Crystal; Case; Theory; Remark; C_Q(¹⁷O) [MHz]
glassy InGaZnO₄; O atom (bonded to 2 Ga and 1 Zn at 1.79 to 1.96 Å), quenched sample no. 1, free of defects; HSE06 on r²SCAN geometries; "such values missed their lab check; a learned potential made the glass"; 5.13